r2SCAN meta-GGA predicts that Sc5ZrNi4 (space group #123) has a magnetization M of 0.0 Bohr magnetons per atom.
r2SCAN meta-GGA gives the Mössbauer hyperfine parameters of 193Ir in Co3RhIr4 (space group #51) a site-averaged isomer shift δ_IS (rel. to Ir metal) of 0.55 mm/s.
r2SCAN meta-GGA gives Sc4Zn2GaAl (space group #166) a K_0 of 84 GPa.
r2SCAN + SOC gives Tl2CaTa2O7 (space group #12) a magnitude of the valence-band spin splitting of 0.00 meV, a spin-splitting parameter α of the valence band of 0.00 eV Å, a magnitude of the conduction-band spin splitting of 0.00 meV and a spin-splitting parameter α of the conduction band of 0.00 eV Å.
r2SCAN meta-GGA gives Mg8NiSn2 (space group #71) a heat of formation of -0.1 eV atom⁻¹.
HSE06 hybrid DFT predicts that C2H6N6O2 (space group #9) has a theoretical band gap E_g of 4.1 eV.
r2SCAN meta-GGA predicts that NbVW6 (space group #123) has a CIE L* of 79, a color coordinate a* of 2, a b* coordinate in CIELAB colour space of 2 and a chroma C* of 3.
r2SCAN+rVV10 predicts that Nb2IrS6 (space group C2/m) has an ε′(633 nm) of 11 and an imaginary part of the dielectric function at 633 nm of 4.1.
r2SCAN meta-GGA predicts that ScZnGa4 (space group #71) has a modulus of elasticity in shear of 36.8 GPa, a modulus of elasticity of 95.8 GPa, a Poisson ratio (ν) of 0.30, a mass per unit volume of 6.36 g/cm³, a bulk modulus of 79.9 GPa and an elastic anisotropy (universal index) of 0.14.
r2SCAN+rVV10 gives Rb2Ac2HfSe6 (space group #12) a per-atom electron population of the occupied Se(4p) states of 4.7 and an occupied Se 4p band center relative to the valence band maximum of -1.30 eV.
r2SCAN meta-GGA predicts that Sc4PdIn3 (space group #123) has a magnetization M of 0.0 Bohr magnetons per atom.
r2SCAN meta-GGA gives LaVSe3 (space group #62) a 300 K effective density of valence-band states N_V of 6e+18 cm^-3, a separation of the two highest valence bands in the VBM spin channel of 0.16 eV and a depth of the opposite-spin valence-band top below the VBM of 0.12 eV.
r2SCAN+U predicts that CaAc3Mn4O12 (space group #38) has a NN Mn–O separation of 1.95 Å, a NN Ca–O separation of 2.49 Å and a NN Ac–O separation of 2.60 Å.
r2SCAN+rVV10 gives BaSrAs6 (space group Cm) a solar absorptance of an opaque sample of 63 %, a luminous transmittance T_lum for a 10 nm thin film of 35 %, a width of the hyperbolic region of 0.00 eV and a mean ε2 over 800–2500 nm (interband only, no Drude term) of 3.9.
r2SCAN meta-GGA predicts that CsAu3Ga2 (space group #62) has an abs(C_Q) for Ga of 11.7 MHz and a highest pure quadrupole resonance frequency of gallium of 6.65 MHz.
r2SCAN meta-GGA predicts that SrLaAl (space group P63/mmc) has a main component V_zz of the EFG tensor at Sr of 2.21 ×10²¹ V/m², a η of the EFG at Sr of 0.00, an abs(C_Q) for Sr of 16.3 MHz, a highest pure quadrupole resonance frequency of strontium of 2.72 MHz, a main component V_zz of the EFG tensor at La of -5.99 ×10²¹ V/m² and a η of the EFG at La of 0.00.
r2SCAN meta-GGA predicts that PtCu2Zn4 (space group I4/mmm) has a CIE L* of 85, a color coordinate a* of -2, a b* coordinate in CIELAB colour space of 14 and a chroma C* of 14.
r2SCAN meta-GGA gives Ca2PtGa3 (space group Cm) a ħω_p (intraband, unscreened) of 3.96 eV, a lowest of the three principal unscreened plasma energies of 2.85 eV, a lowest-energy plasmon of 13.13 eV, a plasmonic quality factor −ε_1/ε_2 at 633 nm of 0.08, a solar absorptance of an opaque sample of 42 % and a luminous transmittance T_lum for a 10 nm thin film of 25 %.
HSE06 hybrid DFT predicts that Cu3CoS4 (space group #121) has a theoretical band gap E_g of 0.0 eV.
r2SCAN meta-GGA gives MgRu6Si5 (space group Immm) a width of the hyperbolic region of 0.00 eV and a mean ε2 over 800–2500 nm (interband only, no Drude term) of 7.5.
r2SCAN meta-GGA gives the Mössbauer hyperfine parameters of 237Np in RbNpO2(NO3)3 (space group #167) a δ(Np) relative to NpAl2 of -41 mm/s.
r2SCAN meta-GGA gives BaLa2Co (space group P-3m1) (remark: metallic, and in good metals electrons carry most of the heat) a K/G of 2.53, a compressional wave velocity of 2.47 km s⁻¹, a transverse elastic wave velocity v_t of 1.25 km s⁻¹, a mean sound speed of 1.41 km s⁻¹, a θ_D of 126 K and a glass limit of κ_lat of 0.25 W/(m·K).
r2SCAN+rVV10 predicts that TlMnSbS3 (space group #11) has an abs(m_spin) on Mn (SOC) of 4.00 Bohr magnetons.
r2SCAN + SOC gives Li2ThBr6 (space group #162) a magnitude of the valence-band spin splitting of 0.00 meV, a spin-splitting parameter α of the valence band of 0.00 eV Å, a magnitude of the conduction-band spin splitting of 0.00 meV and a spin-splitting parameter α of the conduction band of 0.00 eV Å.
r2SCAN meta-GGA gives AgAl3 (space group P2/c) a main component V_zz of the EFG tensor at Ag of -0.85 ×10²¹ V/m² and a η of the EFG at Ag of 0.10.
r2SCAN+rVV10 predicts that C8H12BrN3O3S (space group P21) has a linear pressure coefficient of E_g of -72.0 meV/GPa, a theoretical hydrostatic deformation potential of the gap (dE_g/dlnV) of 1.19 eV, a theoretical derivative of the smallest direct gap with respect to ln V of 1.19 eV and a bulk modulus of 16.5 GPa.
r2SCAN+rVV10 predicts that Cs2CrVS4 (space group #70) has a net magnetization of 0.25 T.
r2SCAN meta-GGA gives Y2RhCuAl4 (space group #38) a per-atom electron population of the occupied Y(4d) states of 2.1, an E_F-referenced center of mass of the occupied Y 4d partial DOS of -2.24 eV, a per-atom electron population of the occupied Rh(4d) states of 8.5, an E_F-referenced center of mass of the occupied Rh 4d partial DOS of -2.92 eV, a per-atom electron population of the occupied Cu(3d) states of 9.7 and an E_F-referenced center of mass of the occupied Cu 3d partial DOS of -3.80 eV.
r2SCAN+rVV10 predicts that AuNp2I8 (space group P-1) has a heat of formation of -1.0 eV atom⁻¹.
r2SCAN meta-GGA gives Y6Ru5Zn (space group #71) a density of electronic states at ε_F of 0.49 per eV per atom.
r2SCAN meta-GGA predicts that AgCu2RuF8 (space group P-1) has an elastic constant C44 of 19.7 GPa, an elastic constant C55 of 12.8 GPa, an elastic constant C66 of 39.9 GPa, an elastic constant C14 of 1.1 GPa, an elastic constant C15 of -3.8 GPa and an elastic constant C16 of -10.0 GPa.
r2SCAN meta-GGA gives BaSnF4 (space group Amm2) an elastic constant C11 of 77.4 GPa, an elastic constant C12 of 42.1 GPa, an elastic constant C13 of 25.8 GPa, an elastic constant C22 of 68.3 GPa, an elastic constant C23 of 38.0 GPa and an elastic constant C33 of 48.3 GPa.